Simulation summary

RPBE predicts that a neutral P-on-Ga antisite in zinc-blende GaP (F-43m) (32-atom cell, Ga-rich) (remark: doubtful: it includes the strain energy of another functional's geometry) has a defect formation enthalpy ΔH$_f$ of 3.61 eV.

PET-MAD-S 1.6 (machine-learned potential) gives a neutral As-on-Te antisite defect (As$_\text{Te}$) in LaAsTe (No. 62) (24-atom cell, from the pure elements) a defect formation enthalpy ΔH$_f$ of 1.41 eV.

SCAN gives a neutral N vacancy (next to 3 Si) in Ge3Si3N8 (R3) (28-atom cell, from the pure elements) (remark: doubtful: it includes the strain energy of another functional's geometry) a defect formation enthalpy ΔH$_f$ of 5.82 eV.

PBEsol gives a neutral interstitial B atom (B$_\text{i}$) in Ti$_2$NO (No. 166) (28-atom cell, from the pure elements) a defect formation enthalpy ΔH$_f$ of 3.19 eV.

PW91 gives a neutral Ge monovacancy (V$_\text{Ge}$) (site 4 of 5) in ordered Sn$_{0.1}$Si$_{0.4}$Ge$_{0.5}$ (No. 8) (30-atom cell, from the pure elements) (remark: doubtful: it includes the strain energy of another functional's geometry) a defect formation enthalpy ΔH$_f$ of 2.34 eV.

MACE-MPA-0 (machine-learned potential) predicts that a neutral W monovacancy (V$_\text{W}$) in a sheet of tungsten telluride (36-atom cell, Te-rich) has a defect formation enthalpy ΔH$_f$ of 0.14 eV.

PBEsol gives a neutral Au monovacancy (V$_\text{Au}$) in AuBeSb (No. 36) (24-atom cell, from the pure elements) a defect formation enthalpy ΔH$_f$ of 0.14 eV.

LDA gives a neutral As monovacancy (V$_\text{As}$) in ordered AlAs$_{0.5}$P$_{0.5}$ (No. 115) (32-atom cell, from the pure elements) a defect formation enthalpy ΔH$_f$ of 3.86 eV.